Calculated properties

When Pt3Al5Si (Imm2) is calculated with DFT (PBEsol), the volume is 16.8 Å³ per atom.
We ran r2SCAN+rVV10 on Ca5MgP4 (Pmn2_1, orthorhombic) and found that its calculated density is 2.38 g cm⁻³, its energy relative to competing phases is 37 meV per atom and its cohesive energy is 3.97 eV per atom.